Computed values

formula & space group & case & functional & remark & energy of substitution [eV] \\
\hline
Al8MgSr3 & R3m, no. 160 & tin-for-aluminum substitution (site 2 of 4), site fraction 1/32 & r²SCAN & - & -0.42 \\
rhombohedral Sb2Te3 & R-3m, no. 166 & beryllium-for-antimony substitution, site fraction 1/14 & HSE06+D3(BJ) & - & 0.42 \\
GeRu4SnZn2 & P4/mmm, no. 123 & antimony-for-tin substitution, site fraction 1/4 & HSE & - & -0.62 \\
cinnabar-type HgSe & - & sodium-for-mercury substitution, site fraction 1/12 & r²SCAN & - & -0.65 \\
CaP4Y2Zr & P2/m, no. 10 & titanium-for-zirconium substitution, site fraction 1/4 & MS-B86bl & doubtful: it includes the strain energy of another functional's geometry & 1.28 \\
CaIn9Y2 & P4/mmm, no. 123 & tin-for-indium substitution (site 1 of 4), site fraction 1/18 & r²SCAN & - & 0.12 \\
1T-ZrTe2 & P-3m1 & Re substituting for Zr, 1 in 9 & optB86b-vdW & doubtful: it includes the strain energy of another functional's geometry & 3.91 \\
Ag2S4SiZn & Pc, no. 7 & arsenic-for-sulfur substitution (site 2 of 4), site fraction 1/16 & OFR2 & doubtful: it includes the strain energy of another functional's geometry & 1.92 \\
AgIn3P2Te2 & P-4m2 & Ge substituting for P, 1 in 8 & r²SCAN & - & 1.02 \\
GeHfO4 & I41/a, no. 88 & lead-for-germanium substitution, site fraction 1/4 & r²SCAN & - & 3.57 \\
B2La3Rh9Sb & P-3m1, no. 164 & fluorine-for-boron substitution, site fraction 1/4 & GGA-PBEsol & - & 0.77 \\
Ag2O4SiZn & Pc, no. 7 & arsenic-for-zinc substitution, site fraction 1/4 & r²SCAN & - & 2.92 \\